Compound, System, Theory, Remark, ¹⁷O quadrupole coupling constant (C_Q) [MHz]
InGaZnO4 in a low-density amorphous state at 4.75 g/cm³, "O atom (bonded to 1 In, 1 Ga and 2 Zn; to 1 In, 1 Ga and 1 Zn without the defect; 3.09 Å from the defect) at interstitial H (charge -1; as H on metal; nearest metals Ga at 1.6 Å, In at 2.6 Å, Zn at 2.7 Å, In at 3.4 Å and Ga at 3.6 Å)", LAK on r2SCAN geometries, such values missed their lab check; a learned potential made the glass; usually not the lowest form at this charge, 2.76